We ran r²SCAN on Y2Cu2SnGe (space group P3m1) and found that its mean Bader charge (Y) is 1.66 e, its mean Bader charge (Cu) is -0.57 e, its mean Bader charge (Sn) is -1.00 e and its mean Bader charge (Ge) is -1.18 e.

We ran r2SCAN+rVV10 on Cs3La2PuTe6 (space group C2/m) and found that its mean Bader charge (Cs) is 0.76 e, its mean Bader charge (La) is 1.76 e, its mean Bader charge (Pu) is 1.64 e and its mean Bader charge (Te) is -1.24 e.